{"formula": "PdPt2Fe6Mn3", "sg": "Pmm2", "case": "Ir-on-Pt substitution (next to 6 Fe, 6 Mn, 1 Pd and 1 Pt), 1 out of 4", "xc": "r²SCAN", "DOS within ~0.4 eV of EF [states/eV per atom]": 0.623, "spin polarization around the Fermi energy [%]": -48.35, "cell spin magnetic moment [μB]": 60.28, "largest atomic spin magnetic moment [μB]": 3.892}
{"formula": "ordered Sn0.5Ge0.5Se", "sg": "Cm", "case": "neutral Sn vacancy (site 2 of 4), relative to the pure elements, supercell of 48 atoms", "xc": "HSE06", "remark": "doubtful: it includes the strain energy of another functional's geometry", "E_f [eV]": 0.75}
{"formula": "Mg2PbS3", "case": "(11-20) film, about 8 Å thick (on the ordered crystal's own axes), with Sn for the outermost Pb", "xc": "HSE06", "ionization energy [eV]": 5.47}
{"formula": "magnesium germanium phosphide", "sg": "I-42d", "xc": "r²SCAN+SOC", "calculated largest energy gap near the Fermi level [eV]": 1.736, "calculated HOMO-LUMO energy gap ΔEHL [eV]": 1.736, "measured": "MgGeP2 (sphalerite, F-43m): band gap = 2.0 eV"}